monoclinic lanthanum yttrium sulfide (LaYS₃) (P2₁/m, no. 11) by r2SCAN meta-GGA → 1D u_rms(La) at 298 K 0.086 angstrom, 1D u_rms(Y) at 298 K 0.085 angstrom, 1D u_rms(S) at 298 K 0.092 angstrom
monoclinic KSnPS₄ (P2₁/c, no. 14) by r2SCAN meta-GGA → mean onsite force constant of the potassium atoms 19 N/m, mean onsite force constant of the tin atoms 70 N/m, mean onsite force constant of the phosphorus atoms 365 N/m, mean onsite force constant of the sulfur atoms 134 N/m
Cu2ZrTeSeS (C2/m), electrons by HSE06 + spin-orbit coupling → largest ratio of power factor to scattering time at room temperature 5.2 ×10¹⁰ W/(m K² s), largest ratio of power factor to scattering time at 600 K 13 ×10¹⁰ W/(m K² s), largest ratio of power factor to scattering time at 900 K 18 ×10¹⁰ W/(m K² s)
hexagonal ordered Hf₀.₅Ti₀.₅B₂ (P6/mmm, no. 191) by PBEsol + spin-orbit coupling → Drude plasma frequency 4.0 eV, Fermi velocity vF (rms) 0.69 ×10⁶ m/s, N_↑(EF) + N_↓(EF) 0.12 per eV per atom, electron-phonon coupling parameter λep 0.11, transport EPC parameter 0.12, phonon energy ħω where cumulative λtr(ω) reaches λtr/2 41 meV